At the PBEsol level, epsilon-Ti₂N (space group P4₂/mnm) (+1.2% biaxial strain parallel to (001)) shows a (001) out-of-plane strain of -0.553 %.
According to PBE, Al₂GaPN₂ (space group P3m1) has an average DOS within approximately ±0.2 eV of the Fermi level of 0.095 states/eV per atom.